DFT results

Within GLLB-SC, K2Li4BiSb in Pmm2 (-2.25% uniaxial strain along [001]) is found to have a computed smallest direct gap of 1.826 eV.
Within HSE, GaPOTeSe₂ in P1, #1 is found to have a computed smallest direct gap of 2.402 eV, a hole mass (harmonic mean over directions) of 1.059 m_e, a shear modulus (Hill average) of 15.30 GPa, a Young's modulus (Hill average) of 36.73 GPa, a Poisson's ratio (Hill average) of 0.201 and a longitudinal speed of sound in a polycrystal of 3.117 km/s.